Nb on W's site in amorphous W39Si23N38, mean over sites by r²SCAN (remark: not checked against measurements; a learned potential made the glass) => substitutional formation energy referenced to bulk Nb and bulk W -1.36 eV
one Sb atom filling a single Ti vacancy 1.1 Å beneath the Si/Ti-terminated (0001) facet of Ti5Si3, Sb shifts off the site during geometry optimization by RPBE on rescaled rev-vdW-DF2 geometries (remark: the same calculation in rev-vdW-DF2 missed its lab check on pure metals; not fully relaxed; metastable, as a structure with a displaced host atom lies over 1 eV lower) => E_subst for Sb replacing Ti, with μ(Sb) = E(SbH3, gas) − (3/2)E(H2, gas) and μ(Ti) = E(solid Ti) per atom 0.57 eV, ΔE_seg (this site minus the equivalent site at 3.8 Å depth) -1.59 eV